First-principles data

According to HSE06+BSE, delafossite AgAlO2 (R-3m) (+0.8% biaxial strain in the (0001) plane) has a binding energy of the lowest zero-momentum exciton of 0.426 eV, a first bright exciton energy EX of 3.910 eV and a refractive index at λ = 589 nm from the Bethe–Salpeter equation of 2.471. According to HSE06, Cd₃K₆O (C2/m) (remark: without LO-TO splitting) has a highest optical phonon frequency at Γ of 267 cm⁻¹.